| Compound | System | Theory | Remark | Common logarithm of the defect's diffusion coefficient in cm² s⁻¹, charge state +1, 100 °C | Common logarithm of the defect's diffusion coefficient in cm² s⁻¹, charge state +1, 200 °C | Common logarithm of the defect's diffusion coefficient in cm² s⁻¹, charge state +1, 300 °C | Common logarithm of the defect's diffusion coefficient in cm² s⁻¹, charge state +1, 400 °C |
|---|---|---|---|---|---|---|---|
| interstitial H in amorphous InGaZnO4 of low density (5.24 g/cm³) | 168-atom sample no. 1 | HISS + transition-state theory with r2SCAN prefactors | a learned potential made the glass; the activation energy is too high, to judge by measurements | -17.4 | -13.7 | -11.4 | -9.8 |
| hydrogen interstitial defect in a-Ga-Zn-O, Ga/Zn = 1/1 | 162-atom cell, configuration 5 | HISS + transition-state theory with r2SCAN prefactors | a learned potential made the glass; the activation energy is too high, to judge by measurements | -16.4 | -13.4 | -11.4 | -10.0 |